{"compound": "InGa2Al2P5", "space_group": "R3m", "method": "DFT-PBEsol", "volume [Å³/atom]": 21.3}
{"compound": "Ti2MoSb", "space_group": "P4/mmm", "method": "DFT-PBEsol", "elastic constant C13 [GPa]": 99.93, "elastic constant C33 [GPa]": 301.5, "elastic constant C44 [GPa]": 70.47, "Drude plasma energy (mean over directions) [eV]": 4.235, "Drude plasma energy (in the basal plane) [eV]": 3.991, "Drude plasma energy (along c) [eV]": 4.685}
{"compound": "Nb2MoO8", "space_group": "P1", "system": "(001) plane strained biaxially by +0.8%", "method": "DFT-r2SCAN", "longest distance from O to its first shell of neighbours [Å]": 2.165, "strain normal to the (001) plane [%]": -0.561}
{"compound": "NiPtAl2", "space_group": "P4/mmm", "method": "GAM", "lowest optical phonon at the zone centre (negative if imaginary) [cm⁻¹]": 121.7}
{"compound": "Ca2Si", "space_group": "Fm-3m", "system": "+3% uniaxial strain along [001]", "method": "DFT-HSE06", "theoretical smallest direct gap [eV]": 0.989, "expt.": "unstrained Ca2Si (Pnma): band gap = 0.9 eV (298 K)"}
{"compound": "ZnGa4P4S", "space_group": "R3m", "system": "(11-20) plane strained biaxially by +1.5%", "method": "vdW-DF2", "energy relative to the unstrained cell [meV/atom]": 3.871, "mean in-plane stress, positive in tension [GPa]": 1.989}
{"compound": "LuNiGa", "space_group": "P-6m2", "method": "optPBE-vdW", "density of states within about 0.2 eV of the Fermi level [states/eV per atom]": 0.705, "mean Fermi velocity [10⁵ m/s]": 4.612}
{"compound": "CdPb3S2Se2", "space_group": "Pmm2", "method": "HISS", "volume [Å³/atom]": 26.2}
{"compound": "LiBaSb", "space_group": "P63/mmc", "method": "evGW0@r²SCAN", "theoretical band gap [eV]": 1.52}
{"compound": "TiPdGe", "space_group": "F-43m", "method": "AM05", "mean electron mass [m_e]": 1.13}
{"compound": "HfMo3C4", "space_group": "Cmmm", "method": "HISS", "elastic Debye temperature [K]": 708.0}
{"compound": "AgHg2InSe4", "space_group": "I-42m", "system": "(001) plane strained biaxially by -1%", "method": "PET-MAD-S 1.6 (machine-learned potential)", "remark": "without LO-TO splitting", "top optical phonon [cm-1]": 196}